DFT results

## Sc3InS6 (R3, No. 146)
MACE-MPA-0 (machine-learned potential) results
shear modulus (Hill average): 29.91 GPa
Young's modulus (Hill average): 79.35 GPa
elastic constant C11: 114.5 GPa
elastic constant C12: 60.84 GPa
elastic constant C13: 53.93 GPa
elastic constant C33: 120.2 GPa